Computed values

As measured, Bi2Se3 (R-3m) has a band gap of 0.27 eV (tetradymite, 298 K). When rhombohedral Bi2Se3 is calculated with PBE+D3(BJ), the calculated E_g is 0.16 eV.